{"compound": "CuSnO2", "space_group": "P4mm", "system": "sheet, 1 layer", "method": "LDA", "work function φ [eV]": 5.6}
{"compound": "Ni-Cu compound NiCu6", "space_group": "#12", "system": "(100) slab, 4.1 Å film", "method": "PBEsol", "work function φ [eV]": 4.8}
{"compound": "m-zirconium oxide(001) surface", "system": "5.2 Å film", "method": "HSE06@PBE", "electron affinity (EA) [eV]": 2.5, "experiment": "ZrO2 (phase not stated): electron affinity 2.07 eV"}
{"compound": "lithium titanium oxide LiTiO2", "space_group": "#141", "system": "(001) slab, 8.4 Å film", "method": "r2SCAN+rVV10", "remark": "doubtful: it includes the strain energy of another functional's geometry", "γ_surf [J/m2]": 1.2}
{"compound": "Ga2Al5P2As5", "space_group": "#8", "method": "PBE", "calculated largest spacing between adjacent energy levels near the Fermi level [eV]": 1.131, "calculated E_LUMO − E_HOMO [eV]": 1.131}
{"compound": "MgSiO3", "space_group": "C2/m", "system": "(100) surface, 5.2 Å film", "method": "PBE", "ionization potential [eV]": 6.3}
{"compound": "hafnium tungsten oxide HfWO4", "space_group": "#7", "system": "F-for-O substitution (FO) (site 4 of 4), 1 in 16", "method": "r2SCAN", "lattice constant a [angstrom]": 5.088, "b lattice parameter [angstrom]": 4.988, "lattice constant c [angstrom]": 5.358, "average bond length at the dopant site (3 nearest neighbors) [angstrom]": 2.235, "relative change in mean atomic volume [%]": 0.979}
{"compound": "Ni2TiAl", "space_group": "Fm-3m", "system": "neutral Al vacancy, 32-atom cell", "method": "PW91", "density of states within about 0.4 eV of the Fermi energy [states/eV per atom]": 0.784}
{"compound": "yttrium scandium aluminum nitride Y3Sc2Al2N7", "space_group": "#160", "method": "r2SCAN", "lattice constant a [angstrom]": 3.236, "lattice constant c [angstrom]": 55.07}
{"compound": "Ti3CN2(001) surface", "space_group": "#71", "system": "9.1 Å film", "method": "PBE", "γ_surf [J/m2]": 2.6}
{"compound": "ScZnSi", "space_group": "P-6m2", "system": "Ti substituting for Sc, 16.7% Ti", "method": "LDA", "density of states within about 0.4 eV of the Fermi energy [states/eV per atom]": 0.416}
{"compound": "WMo2S2Se4", "space_group": "#8", "method": "PET-OMAD-S+D3(BJ) (machine-learned potential)", "mean atomic volume [Å^3/atom]": 18}